Computed values

crystal; method; remark; result
In(001) (I4/mmm) deposited on AlP(110) (F-43m); r²SCAN+rVV10; this method failed a lab check: work of separation; work of interfacial separation 0.856 J/m2
Sn(100) (I41/amd) deposited on NbSb2(20-1) (C2/m); r²SCAN+rVV10; -; "work of interfacial separation 1.25 J/m2; shortest film–substrate distance 2.93 Å; junction contact potential -0.876 eV"
interface between V(110) and CaZrO3(001); r²SCAN+rVV10; this method failed a lab check: a work of adhesion's change between two substrates; "work of separation (WoS) 2.57 J/m2; effective work of adhesion min(W_sep, 2γ_metal) 2.57 J/m2; wetting angle 97.0 °"
AlAs(110) (F-43m) deposited on CaNb2O4(100) (Pbcm); r²SCAN+rVV10; -; "work of interfacial separation 0.949 J/m2; shortest film–substrate distance 2.72 Å; interface dipole Δ 0.581 eV"
Pt(110) (Fm-3m) deposited on ScGe2(010) (Cmcm), lattice match 2; r²SCAN+rVV10; -; "work of interfacial separation 4.86 J/m2; shortest film–substrate distance 2.44 Å; junction contact potential 2.57 eV"
Si3Ge(112) (P-4m2) [diamond structure (110)] deposited on TmNiSb(110) (F-43m); r²SCAN+rVV10; -; "work of interfacial separation 2.17 J/m2; shortest film–substrate distance 2.27 Å; interface dipole Δ 1.29 eV"
AlInAs2(100) (P-4m2) [zincblende (110)] deposited on Cu2CdGeSe4(001) (I-42m), lattice match 2; r²SCAN+rVV10; -; "work of interfacial separation 0.468 J/m2; shortest film–substrate distance 2.45 Å; interface dipole Δ 0.351 eV"
P42/mnm MoO2(100) on P63mc ZnS(10-10) [4H polytype]; r²SCAN+rVV10; this method failed a lab check: work of separation; work of interfacial separation 0.492 J/m2
Ni3P(110) (I-4) deposited on MgGeAs2(001) (I-42d); r²SCAN+rVV10; this method failed a lab check: work of separation; work of interfacial separation 1.74 J/m2
Sc5Si3(10-10) (P63/mcm) deposited on La2O2Se(01-11) (P-3m1); r²SCAN+rVV10; this method failed a lab check: work of separation; work of interfacial separation 1.48 J/m2
R-3m MgB9N(0001) on Fm-3m K2SiF6(111); r²SCAN+rVV10; -; "work of interfacial separation 0.453 J/m2; shortest film–substrate distance 2.09 Å; interface dipole Δ 1.95 eV"
FeGa3(111) (P42/mnm) deposited on SnS(100) (Pnma); r²SCAN+rVV10; -; "work of interfacial separation 0.903 J/m2; shortest film–substrate distance 2.47 Å; interface dipole Δ 0.305 eV"